amorphous TiO2 with 4.1 OH per nm², reaction O-H* + SiMe2(NMe2)2 → O-SiMe2(NMe2)* + HNMe2 (SiMe2(NMe2)2 = bis(dimethylamino)dimethylsilane), 1.46 nm² cell, gas at 10 Pa by transition-state theory on optB88-vdW//r2SCAN+rVV10 (remark: not checked against measurements; one patch of a glass that a learned potential made) → Arrhenius activation energy of desorption of the gaseous product (250 °C) 0.65 eV, log10 of the rate constant of desorption of the gaseous product in s⁻¹ (250 °C) 9.6
methylated a-SiO2 representing SiOCH, with surface densities of 2.8 nm⁻² for Si-CH3 and 1.4 nm⁻² for OH, reaction O-H* + Mo(MeCp)(CO)2(NO) → O-Mo(CO)2(NO)* + MeCpH (Mo(MeCp)(CO)2(NO) = dicarbonyl(methylcyclopentadienyl)(nitrosyl)molybdenum), 1.45 nm² periodic slab, gas held at 10 Pa by transition-state theory on optB88-vdW//r2SCAN+rVV10 (remark: not checked against measurements; one patch of a glass that a learned potential made; the slab may have a lower form) → Arrhenius activation energy of desorption of the gaseous product (250 °C) 1.06 eV, log10 of the rate constant of desorption of the gaseous product in s⁻¹ (250 °C) 8.3
amorphous Si3N4, surface groups: 4.3 NH2/nm² + 4.3 NH/nm², reaction Mo(C6H6)2 → Mo(C6H6)* + C6H6, 1.16 nm² periodic slab, gas held at 10 Pa by transition-state theory on optB88-vdW//r2SCAN+rVV10 (remark: not checked against measurements; its edge-sharing tetrahedra may be unusually reactive; one patch of a glass that a learned potential made; the slab has a lower form) → Arrhenius activation energy of desorption of the gaseous product (250 °C) 0.50 eV, log10 of the rate constant of desorption of the gaseous product in s⁻¹ (250 °C) 10.4
non-crystalline Al2O3 with 7.2 surface OH groups per square nanometer, reaction OH* + Hacac → acac* + H2O (Hacac = acetylacetone (enol)), 1.11 nm² periodic slab, gas held at 10 Pa by transition-state theory on ωB97M-V//r2SCAN+rVV10 (remark: not checked against measurements; one patch of a glass that a learned potential made; other bonds change too; the slab has a lower form) → Arrhenius activation energy of desorption of the gaseous product (250 °C) 0.77 eV, log10 of the rate constant of desorption of the gaseous product in s⁻¹ (250 °C) 9.1
amorphous HfO2 with 6.7 OH per nm², carrying the product of MoOCl4 → MoOCl3* + Cl*, reaction MoOCl3* + H2 → MoHOCl2* + HCl, 1.19 nm² cell, gas at 10 Pa by transition-state theory on r2SCAN+rVV10 (remark: not checked against measurements; one patch of a glass that a learned potential made; other bonds change too; the precursor's own reaction is doubtful; the reference surface relaxed to a lower form) → Arrhenius activation energy of desorption of the gaseous product (250 °C) 0.29 eV, log10 of the prefactor of desorption of the gaseous product in s⁻¹ (250 °C) 15.1, log10 of the rate constant of desorption of the gaseous product in s⁻¹ (250 °C) 12.3
non-crystalline Ta2O5 with 4.7 surface OH groups per square nanometer, reaction O-H* + Mo(NtBu)2(NMe2)2 → O-Mo(NtBu)2(NMe2)* + HNMe2 (Mo(NtBu)2(NMe2)2 = bis(tert-butylimido)bis(dimethylamido)molybdenum), 1.27 nm² periodic slab, gas held at 10 Pa by transition-state theory on rev-vdW-DF2//r2SCAN+rVV10 (remark: not checked against measurements; a lower, reacted state exists; an upper limit; one patch of a glass that a learned potential made; the slab has a lower form) → Arrhenius activation energy of desorption of the gaseous product (250 °C) 0.74 eV, log10 of the rate constant of desorption of the gaseous product in s⁻¹ (250 °C) 11.3